First-principles data

At the r2SCAN level, Cu2 V3 (No. 139) shows a magnetic moment of 0.00 μB/atom.
According to r2SCAN, F6 Mg2 Sr1 (No. 162) has a magnetic moment of 0.00 μB/atom.
According to r2SCAN, Bi2FeGaO6 (P1) has a magnetic moment of 0.00 μB/atom.
According to r2SCAN, Fe7 Ni1 (No. 229) has a magnetic moment of 2.45 μB/atom.
At the r2SCAN+U level, MgFeGaO4 (Imma) shows a magnetic moment of 0.00 μB/atom.
According to r2SCAN+rVV10, B1 F13 Sn5 (No. 14) has a magnetic moment of 0.00 μB/atom.
At the r2SCAN level, Sr24GaIr7O48 (P-1) (remark: the magnetic order is undecided) shows a magnetic moment of 0.09 μB/atom.
At the r2SCAN+rVV10 level, Ag1 In3 Sb2 Te2 (No. 115) shows a magnetic moment of 0.00 μB/atom.
At the r2SCANh level, Ag7 Cu1 Ga8 S8 Se8 (No. 1) shows a magnetic moment of 0.00 μB/atom.
According to HSE06, O4 Pt1 V1 (No. 109) has a magnetic moment of 0.00 μB/atom.
At the r2SCAN level, K2 P2 Pd3 (No. 63) shows a magnetic moment of 0.00 μB/atom.
At the r2SCAN level, Hg3 Ti5 (No. 65) shows a magnetic moment of 0.84 μB/atom.
At the r2SCAN level, Ac5 O12 Tc2 (No. 12) shows a magnetic moment of 0.00 μB/atom.
According to r2SCAN, Mn1 Si6 V2 (No. 21) has a magnetic moment of 0.11 μB/atom.
At the r2SCAN level, In2 S2 Se1 (No. 141) shows a magnetic moment of 0.00 μB/atom.
At the r2SCAN level, Ba4NiRe2O12 (R3m) (remark: the magnetic order is undecided) shows a magnetic moment of 0.11 μB/atom.